{"formula": "gallium nitride (GaN)", "case": "Li atom occupying a Ga lattice site (LiGa), charge 0, Cs but nearly C3v symmetry, local vibrational mode: the 5th highest of 5, in a phonon gap", "xc": "r2SCAN", "remark": "its lab check passed, but had no case like this", "harmonic wavenumber [cm-1]": 364, "harmonic wavenumber (⁶Li in place of ⁷Li at the defect's Li) [cm-1]": 378, "harmonic wavenumber (¹⁵N in place of ¹⁴N at an N 1.99 Å from the defect's Li) [cm-1]": 362}
{"formula": "corundum (alumina)", "case": "C–N complex (CAl–NO), charge 0, C1 symmetry, local vibrational mode: the 2nd highest of 3", "xc": "r2SCAN", "remark": "its lab check passed, but had no case like this", "harmonic wavenumber [cm-1]": 1137, "harmonic wavenumber (¹⁵N in place of ¹⁴N at the defect's N) [cm-1]": 1135, "harmonic wavenumber (¹³C in place of ¹²C at the defect's C) [cm-1]": 1104}
{"formula": "gaseous YI3⁻", "case": "doublet, anion of: yttrium triiodide", "xc": "ωB97X-D3(BJ)", "harmonic wavenumber (mode 1 of 6 in ascending order) [cm-1]": 17, "harmonic wavenumber (mode 2 of 6 in ascending order) [cm-1]": 33, "harmonic wavenumber (mode 3 of 6 in ascending order) [cm-1]": 36, "harmonic wavenumber (mode 4 of 6 in ascending order) [cm-1]": 130, "harmonic wavenumber (mode 5 of 6 in ascending order) [cm-1]": 219, "harmonic wavenumber (mode 6 of 6 in ascending order) [cm-1]": 220}
{"formula": "beta-silicon nitride", "case": "C interstitial (Cᵢ), charge +4, Cs symmetry, local vibrational mode: the 2nd highest of 2", "xc": "r2SCAN", "harmonic wavenumber [cm-1]": 1385, "harmonic wavenumber (¹³C in place of ¹²C at the defect's C) [cm-1]": 1347}